Calculated properties

formula  symmetry  case  method  remark  lowest optical phonon frequency at Γ (imaginary shown as negative) [1/cm]
TaWNiCu  Pmmm  -  DFT-r2SCAN  -  106.9
Cd4SSe3  Pmn21  -  DFT-r2SCAN  -  34.23
Cr3Si  Fm-3m  under uniaxial strain of +1.6% in the [001] direction  DFT-r2SCAN  doubtful  205.7
CdBi4Sb4Se  R3m  on the lattice of CdIn4Sb4Se  DFT-r2SCAN  -  -35.34